DFT results

CdCl2-type cobaltous chloride (R3̄m), nanosheet, 2 layers thick; LDA; net magnetic moment 1.0 μB per atom
LaSbTe (P4/nmm), (100) face, 6.6 Å slab; GGA-PBE (remark: doubtful); density of states within about 0.2 eV of the Fermi level 0.847 states/eV per atom